DFT results

the reaction Ru(CH2CHCHCH2)(PhEt)* → Ru(PhEt)* + CH2CHCHCH2* on Ru(0001) (PhEt: ethylbenzene) was studied in optB88-vdW//rev-vdW-DF2 (remark: the same calculation in rev-vdW-DF2 missed its lab check; a bond is so stretched that an adsorbate may be little more than its pieces; DFT didn't follow the whole path), where its barrier height from the adsorbed reactant to the transition state equals 0.75 eV. the surface reaction SiH3N(CH3)2_ad → SiH2N(CH3)2_ad + H_ad on Si-terminated NbSi2(10-12) in the presence of 16.3 coadsorbed F per nm² (slab cell with a surface area of 1.53 nm²) was studied in RPBE//rev-vdW-DF2 (remark: the surface itself rearranges; it may split as it lands; the layer has a lower arrangement that the search missed; the layer rearranges into a higher form than its reference, and a lower one may exist; may include a further rebuilding of the surface), where its barrier height from the adsorbed reactant to the transition state equals 1.30 eV. Within optB88-vdW//rev-vdW-DF2, the reaction AlH(CH3)2* → AlH(CH3)* + CH3* on Al-terminated RuAl(100) precovered with 1.9 chd per nm² (1.61 nm² cell, chd: 1,3-cyclohexadiene) (remark: the same calculation in rev-vdW-DF2 missed its lab check on clean surfaces' barriers) is found to have a barrier height from the adsorbed reactant to the transition state of 0.96 eV, an activation energy of the reverse reaction from the separately adsorbed products of 0.59 eV and an ETS − E(gas-phase reactant) of -1.11 eV. Within optB88-vdW//rev-vdW-DF2, the reaction Ni(dmap)2* → Ni(CH3N(CH3)CH2C(CH3)O)(dmap)* + H* on Al/Ni-terminated NiAl(110) precovered with 1.2 dmap per nm² (1.64 nm² cell, dmap: 1-dimethylamino-2-propoxide) (remark: the same calculation in rev-vdW-DF2 missed its lab check on clean surfaces' barriers; the layer has a lower arrangement that the search missed; the search may have missed a lower arrangement of the layer) is found to have a barrier height from the adsorbed reactant to the transition state of 1.47 eV. Within RPBE//rev-vdW-DF2, the surface reaction Al(CH3)2Cl_ad → Al(CH3)2_ad + Cl_ad on Al-terminated Al3Ti(110) in the presence of 15.0 coadsorbed F per nm² (slab cell with a surface area of 1.4 nm²) (remark: the surface itself rearranges; the layer rearranges into a higher form than its reference, and a lower one may exist; the layer has a lower arrangement that the search missed; may include a further rebuilding of the surface; only an estimate, as no saddle converged) is found to have a barrier height from the adsorbed reactant to the transition state of 0.09 eV. dissociation of I from adsorbed SiI3OC(CH3)(CHC(CH3)(O)), leaving SiI2OC(CH3)(CHC(CH3)(O))* with I* also adsorbed, on the Co/Si-terminated (110) facet of CoSi2 was studied in RPBE//rev-vdW-DF2 (remark: a lower, chelated state may have been missed; the saddle has no imaginary mode on a rigid slab; the reactant is unbound in this method, so this means little), where its barrier height from the adsorbed reactant to the transition state equals 0.44 eV. Within rev-vdW-DF2, the splitting of adsorbed MoCl5 into adsorbed MoCl4 and one Cl adatom on the Si-terminated (112) face of tetragonal MoSi2 precovered with chlorine at an areal density of 6.5 atoms/nm² (slab cell with a surface area of 1.24 nm²) (remark: this method missed its lab check on clean surfaces' barriers; the surface itself rearranges; the layer rearranges into a higher form than its reference, and a lower one may exist; an adsorbed state may be short-lived; the barrier may be far too high, as the path may not begin at the reactant's lowest pose; the saddle has no imaginary mode on a rigid slab; may include a further rebuilding of the surface; the saddle is mainly another motion than the bond's breaking; further bonds break past the saddle) is found to have a barrier height from the adsorbed reactant to the transition state of 1.60 eV. C–SiCl bond scission in cyclo[C(CH3)(SiCl)CHCHCHCH]* giving (MeCp)* + SiCl* on Si-terminated ZrSi2(021) (lattice axes c < a < b) was studied in optB88-vdW//rev-vdW-DF2 (remark: the same calculation in rev-vdW-DF2 missed its lab check), where its barrier height from the adsorbed reactant to the transition state equals 0.21 eV. the reaction Al(CH3)3* → Al(CH3)2* + CH3* on Al-terminated γ-TiAl(110) precovered with 8.8 CH3 per nm² (slab cell with a surface area of 1.37 nm²) was studied in rev-vdW-DF2 (remark: this method missed its lab check on clean surfaces' barriers; the surface itself rearranges; an adsorbed state may be short-lived; it may split as it lands; the layer has a lower arrangement that the search missed; the saddle has no imaginary mode on a rigid slab; the layer rearranges into a higher form than its reference, and a lower one may exist; the search may have missed a lower arrangement of the layer; may include a further rebuilding of the surface; the layer is metastable), where its barrier height from the adsorbed reactant to the transition state equals 1.92 eV. the formation of 2 NH2* from N2H4* on Ir(111) at a precoverage of 2.9 PF3 nm⁻² (slab cell with a surface area of 1.03 nm²) was studied in optB88-vdW//rev-vdW-DF2 (remark: the same calculation in rev-vdW-DF2 missed its lab check on clean surfaces' barriers; the barrier may be too low, as DFT didn't follow the whole path), where its barrier height from the adsorbed reactant to the transition state equals 0.28 eV, its activation energy of the reverse reaction from the separately adsorbed products equals 1.28 eV and its coverage-induced shift of the transition-state energy from its clean-surface value, both relative to the gas phase equals -0.04 eV. the reaction RuCl2(CO)3* → RuCl(CO)3* + Cl* on Ru/Si-terminated CsCl-type RuSi(110) precovered with 14.4 Si per nm² (0.97 nm² cell) was studied in rev-vdW-DF2 (remark: this method missed its lab check on clean surfaces' barriers; the surface itself rearranges), where its barrier height from the adsorbed reactant to the transition state equals 0.59 eV, its ETS − E(gas-phase reactant) equals -1.68 eV and its coverage-induced shift of the transition-state energy from its clean-surface value, both relative to the gas phase equals 1.19 eV. decomposition of adsorbed SiH2CH3 to adsorbed CH3 and adsorbed SiH2 on Si/Ti-terminated Ti5Si3(0001) was studied in optB88-vdW//rev-vdW-DF2 (remark: the same calculation in rev-vdW-DF2 missed its lab check; the program warned about an electronic state), where its barrier height from the adsorbed reactant to the transition state equals 1.46 eV. Within RPBE//rev-vdW-DF2, the reaction MoCp(CO)2(NO)* → MoCp(CO)2* + NO* on Mo(321) precovered with 10.8 H per nm² (slab cell with a surface area of 1.67 nm²) (remark: an adsorbed state may be short-lived; a lower path, on which other bonds change too, may exist) is found to have a barrier height from the adsorbed reactant to the transition state of 0.85 eV. adsorbed CH2CHCH → adsorbed CHCHCH + adsorbed H on η2-CuAl(001) with Al/Cu termination, lattice axes labelled so that b < c < a was studied in rev-vdW-DF2 (remark: this method missed its lab check), where its barrier height from the adsorbed reactant to the transition state equals 1.12 eV. Within RPBE//rev-vdW-DF2, the reaction Rh(acac)(cod)* → Rh(acac)* + cod* on Rh(211) precovered with 1.1 acac per nm² (1.78 nm² cell, acac: acetylacetonate, cod: 1,5-cyclooctadiene) (remark: the barrier may be far too high, as the path may not begin at the reactant's lowest pose; close to its periodic image, so may depend on the cell's size; DFT didn't follow the whole path; the reactant is unbound in this method, so this means little) is found to have a barrier height from the adsorbed reactant to the transition state of 0.96 eV. Within r²SCAN+rVV10//rev-vdW-DF2, Cl elimination from adsorbed SiH2Cl2 to adsorbed SiH2Cl on Si-terminated PtSi(011) (lattice axes b < a < c) carrying 17.7 Pt/nm² (slab cell with a surface area of 1.58 nm²) (remark: the same calculation in rev-vdW-DF2 missed its lab check on clean surfaces' barriers; an adsorbed state may be short-lived; it may split as it lands; the path may rise further; only an estimate, as no saddle converged; further bonds break past the saddle) is found to have a barrier height from the adsorbed reactant to the transition state of 0.15 eV.